DFT results

formula & symmetry & functional & remark & E − E(P41212) [meV/atom] \\
\hline
β-cristobalite silicon dioxide & I-42d, #122 & BKS (force field) & doubtful & 27.18 \\